Q: What does r²SCAN with the gap of HSE06, with independent particles give for SrBi4Ta2O11Te (Pmc21, orthorhombic) (gap: HSE06, wavelength: 248, period: 100, width: 30, height: 150)?
A: The film n at 248 nm is 2.76 and the optical constant k of the film at 248 nm is 1.59.

Task: estimate the r²SCAN+rVV10, with independent particles result for Mo2IrB3 (Cmcm, orthorhombic) (gap: HSE06, wavelength: 248, period: 100, width: 30, height: 150).
Answer: film n at 248 nm 3.01 and optical constant k of the film at 248 nm 2.35

Q: What does r²SCAN with the gap of G0W0 from r²SCAN, with independent particles give for α-SnO (P4/nmm) (gap: G0W0, wavelength: 248, period: 100, width: 30, height: 150)?
A: The film n at 248 nm is 2.59 and the optical constant k of the film at 248 nm is 1.59.

Q: What does r²SCAN with the gap of G0W0 from r²SCAN, with independent particles give for YWB4 (Pbam, orthorhombic) (gap: G0W0, wavelength: 248, period: 100, width: 30, height: 150)?
A: The film n at 248 nm is 2.65 and the optical constant k of the film at 248 nm is 2.03.